Simulation summary

Zn7MgSe8 in F-43m, aluminum incorporated on the magnesium sublattice (Al_Mg), ordered alloy
functional: HSE06 + a hydrogenic model with r2SCAN's band mass
remark: the host's gap may be too narrow; this method missed its lab check
transition level ε(+1/0) measured from the VBM: 2.47 eV
transition level ε(+1/0) measured down from the CBM: 0.02 eV

α-cristobalite SiO2(101) with 4.9 single silanols per nm², surface O atom (bonded to H and Si, and to Zn of the adsorbate; 0.1 Å above the adsorbate-free surface's top heavy atom) beside the adsorbed product of the step O-ZnCl* + H → O-Zn* + HCl (earlier: ZnCl2 binds at O-H and loses Cl as HCl), coverage 0.61 per nm²
functional: HSE06 ΔSCF on r2SCAN+rVV10 geometries
remark: its lab check passed, but had no case like this; the product may have lower forms
EB(O 1s) (adsorbate-free surface E_vac = 0, calibrated to one experimental line): 539.48 eV
binding energy offset of the oxygen 1s photoemission peak from the substrate's own peak: 1.53 eV

GaAs (F-43m) with Sc on 3.12% of the Ga sites (6.9×10²⁰ cm⁻³), periodic array of neutral dopants, at the undoped r2SCAN lattice, no spin-orbit coupling
functional: TASK on r2SCAN geometries
remark: not checked against measurements
L-valley energy relative to the conduction band minimum in the undoped host: 0.337 eV
shift of the L-point conduction band valley relative to EC after doping: -0.001 eV

ferroelectric orthorhombic (Pca2_1) Hf0.5Zr0.5O2(111) sandwiched between short-circuited Ir(111) electrodes, 10-cation-layer film, cation-ordered, fcc Ir electrodes strained to the film's lattice, monodomain, sharp interfaces, polarization referenced to the cubic fluorite phase
functional: RPBE on r2SCAN+rVV10 geometries
remark: not checked against measurements
out-of-plane E-field in the film (negative if depolarizing): 0.5 MV/cm

amorphous In-Zn mixed oxide with a molar In-to-Zn ratio of 1:2, O atom (bonded to 1 In and 3 Zn; 3.62 Å from the defect) at an O vacancy (charge 0; the missing O was bonded to 3 In and 2 Zn; nearest metals Zn at 1.6 Å, In at 1.9 Å, In at 2.4 Å, Zn at 2.4 Å and In at 2.7 Å)
functional: r2SCAN meta-GGA
remark: not checked against measurements; a learned potential made the glass; includes a lasting rearrangement of the glass; with the core hole its sign may differ
initial-state chemical shift of the O 1s binding energy from its mean in the defect-free film: -0.12 eV
O 1s binding energy shift without final-state effects, relative to the same atom in the absence of the defect: -0.19 eV

hydroxyl-covered m-ZrO2(-111) bearing 4.5 bridging OH/nm², ordered monolayer of the silanetriol C12H28O3Si (O-H* + R-Si(OH)3 → O-Si(OH)2R* + H2O, R = dodecyl), surface density 4.51 molecules per nm², 2 in each cell
functional: rev-vdW-DF2
remark: this kind of calculation missed its lab check; such tilts were far too large; the silanes aren't cross-linked; includes a rearrangement of the surface
average tail tilt angle from the surface normal: 39 °

CaMgSi2O6 glass, reaction Mg-O + HF → Mg-F + H-O of one molecule with one Mg-O bond, one representative bond (d = 2.14 Å), attacked Mg with 4 O neighbours, leaving O with 1 Si and 3 Mg neighbours at 88°, 116°, 133° to the bond, no molecule present
functional: r2SCAN+rVV10
remark: a learned potential made the glass
Bader effective charge of the Mg being attacked: 1.70 e
Bader charge on the leaving O atom: -1.65 e

amorphous In-Zn oxide (In:Zn = 1:3), O atom (bonded to 2 In and 2 Zn at 1.97 to 2.34 Å), defect-free, quenched sample 5
functional: LAK on r2SCAN geometries
remark: such values missed their lab check; a learned potential made the glass
¹⁷O quadrupolar coupling constant C_Q: -1.87 MHz

P42/nmc-phase Hf0.5Zr0.5O2 with 3.12% Ga and 3.12% Sc cation substitution, compensated by vacancies on 1.56% of the O sites, zero stress, one Hf15Zr15GaScO63 special quasirandom structure (SQS)
functional: r2SCAN+rVV10
remark: the tetragonal cell is distorted, and is tetragonal only on average
mean Born dynamical charge of Ga: 3.27 e
mean Born dynamical charge of Hf: 5.23 e
mean Born dynamical charge of Zr: 5.37 e
mean Born dynamical charge of Sc: 3.93 e
mean Born dynamical charge of O: -2.64 e

bare hexagonal La2O3(0001) surface, reacted SiMe3Cl (split into C3H9Si (on O) and Cl (on La)), adsorption density 0.83 nm⁻²
functional: r2SCAN on r2SCAN+rVV10 geometries
remark: other products may be lower
adsorbate-induced VL shift vs. the surface before adsorption: 0.10 eV

clean C54-TiSi2(001), N atom (bonded to 2 C, and to Ti of the surface; one of 2 alike) of intact adsorbed Sn(NMe2)4, adsorption density 0.64 nm⁻²
functional: PBEsol ΔSCF on r2SCAN+rVV10 geometries
remark: not checked against measurements; the thin slab distorts; the surface is metastable, as it has a lower form; partly dissociated, with a bond stretched by over 18%; at best metastable, as a reacted form is lower
work-function-corrected N 1s binding energy shift (adsorbate-free surface Φ added) from N bonded to 2 C and Sn in tetrakis(dimethylamido)tin(IV) vapour: -1.56 eV

step CH3CHCH2N(CH3)CH3* → CH3CHCH2* + N(CH3)2* on the θ phase of CuAl2, (101) facet, Al/Cu-terminated
functional: rev-vdW-DF2
stretched C-N bond length in the TS geometry (bond breaking): 2.23 Å
ν‡ (magnitude of the imaginary frequency, fixed slab): 298 1/cm
net Bader charge of the adsorbate at the transition state: -0.67 e
ZPE correction to the forward barrier: -0.14 eV